First-principles data

Al5 Co2 Ni1 Rh1 Ru1 in #38 by r2SCAN → net magnetic moment μ 0.06 μ_B/atom
LaMnSbO6 in P312, -2% biaxial strain in the (0001) plane by PBEsol+SOC → net magnetic moment μ 0.33 μ_B/atom
Ge1 O4 Ti1 in #82 by optB86b-vdW → atomic volume 19.2 Å³/atom
Al3 In1 La4 Zn4 in #6 by r2SCAN → atomic volume 23.7 Å³/atom
Cd1 Ge1 O4 Rb2 in #82 by HSE06 → theoretical E_gap 4.02 eV
Al3 Fe2 Pt1 in #123 by SOGGA → ΔH_f -0.59 eV/atom
ordered Zr₀.₅Ti₀.₅O₂ in #47, uniaxial strain ∥ [010]: -2.4% by SevenNet-l3i5 (machine-learned potential) → atomic volume 11.9 Å³/atom
C4 Ta3 Zr1 in #12 by PBEsol → atomic volume 11.3 Å³/atom
BaFeRhO6 in P312, at 4.5 GPa by PBEsol+SOC (remark: doubtful) → theoretical E_gap 0.00 eV
Cu7 Pt5 in #8 by SevenNet-0 (machine-learned potential) → atomic volume 13.5 Å³/atom
Ba2TiSnS6 in P4mm, -1.6% biaxial strain in the (001) plane by LDA (remark: doubtful: it relaxed to a cell whose proportions differ from the given one's by over 8%) → near-Fermi-level density of states (DOS, window half-width ≈ 0.2 eV) 0.280 states/eV per atom, E_strain 2.645 meV atom⁻¹, mean in-plane normal stress in the tension-positive convention -0.925 GPa
Fe4 Ga1 Ge1 Ir2 in #115 by PBEsol → S-wave velocity of the polycrystalline material 2.343 km/s, Debye temperature (elastic) 338.6 K